Simulation summary

Ti2WSi2, film with its surfaces parallel to the (101) planes, about 11 Å thick (on the ordered crystal's own axes) / HSE06 / computed E_gap 0.00 eV
Na6CdGe2(010) in C2/m, 7.8 Å film / HSE12s / electronic density of states near the Fermi level (within about 0.2 eV) 0.360 states/eV per atom
La2AgAs2S in C2/m / r2SCAN / E_f -1.45 eV per atom
Pd8AgZn2 in Immm / HSEsol / electronic density of states near the Fermi level (within about 0.4 eV) 0.582 states/eV per atom